[DFT (r2SCAN)] Pt2Ag (P-3m1): V/N = 15.8 Å^3/atom
[r2SCAN+U+rVV10] Tl2SrFeBr6 (P-1): V/N = 32.4 Å^3/atom
[r2SCAN+rVV10] KNaY2Cl8 (P2/m): V/N = 28.7 Å^3/atom
[DFT (r2SCAN)] MgRh4Se8 (F-43m): V/N = 22.2 Å^3/atom
[r2SCAN+rVV10] C15H14N2O4 (C2/c): V/N = 9.1 Å^3/atom
[DFT (r2SCAN)] MgIrSb (F-43m): V/N = 20.0 Å^3/atom
[r2SCAN+rVV10] C18H16ClN2OP (P-1): V/N = 10.3 Å^3/atom
[r2SCAN+rVV10] K3Br2Cl (P-3m1): V/N = 33.4 Å^3/atom
[DFT (r2SCAN)] SrPd6Sb4 (P-6m2): V/N = 19.9 Å^3/atom
[DFT (r2SCAN)] CuMnPu2O8 (Cmmm): V/N = 12.0 Å^3/atom
[DFT (r2SCAN)] PdAg (P-6m2): V/N = 16.0 Å^3/atom
[r2SCAN+rVV10] RbAuHfTe3 (P21/m): V/N = 31.2 Å^3/atom
[DFT (r2SCAN)] Cs2NaCaF6 (Fm-3m): V/N = 18.4 Å^3/atom
[r2SCAN+rVV10] Rb3AcNp2Te6 (C2/m): V/N = 40.2 Å^3/atom
[r2SCAN+rVV10] Fe2VSe3 (P21/m): V/N = 20.2 Å^3/atom
[r2SCAN+rVV10] YIn3Te4 (R-3m): V/N = 31.6 Å^3/atom